MgCdSe2 (R3m); PBE; average volume per atom: 28.3 Å^3/atom
orthorhombic Ag-Cu-Co-Sn compound AgCuCoSn (Pmm2, no. 25); r2SCAN; density of states within about 0.2 eV of the Fermi energy: 0.378 states/eV per atom
hexagonal ZrTiSi2 (zirconium titanium silicide) (P-6m2, no. 187); LDA; average volume per atom: 17.1 Å^3/atom
cubic Mg-Pt-Ag-Ga compound MgPtAgGa (F-43m, no. 216), at 4 GPa; PBE; density of states within about 0.2 eV of the Fermi energy: 0.315 states/eV per atom; Fermi-surface average of v_F: 10.31 10⁵ m/s
1T-VS2 (P-3m1, no. 164), in the unit cell of CrS2; rVV10; net magnetic moment μ: 0.33 μ_B/atom
tetragonal ZnCuTe2 (zinc copper telluride) (P4/mmm, no. 123); PBE; density of states within about 0.4 eV of the Fermi energy: 0.464 states/eV per atom
zinc-blende HfC (F-43m); PET-OMat-S (machine-learned potential); enthalpy of formation: -0.38 eV/atom [observed: HfC (Fm-3m): formation enthalpy -226 kJ/mol (298 K)]
Ti8N5 (P-4m2), -1.5% biaxial strain in the (100) plane; GFN1-xTB (tight binding); average volume per atom: 11.2 Å^3/atom